[rev-vdW-DF2] Rh(acac)(cod) adsorbed on Rh(111) precovered with 5.1 H per nm², 1.57 nm² cell, acac: acetylacetonate, cod: 1,5-cyclooctadiene: maximum Rh–C bond distance in the adsorbate = 2.15 Å